Calculated properties

- ordered Ba₀.₅Sr₀.₅ZrO₃ (Amm2), +3% biaxial strain in the (001) plane: SevenNet-l3i5 (machine-learned potential) ΔE vs. the undeformed cell 22.36 meV/atom, average in-plane stress (tensile positive) 7.598 GPa
- titanium orthosilicate (Cmmm): DFT-LDA theoretical band gap 1.00 eV
- cristobalite-type boron arsenate (I-4), -1.5% biaxial strain in the (001) plane: DFT (PBEsol) ΔE vs. the undeformed cell 1.208 meV/atom, average in-plane stress (tensile positive) -0.952 GPa
- WZrSb₂Cl₂ (P-6m2): DFT-LDA mean density of states in a window of roughly ±0.2 eV centred on EF 0.480 states/eV per atom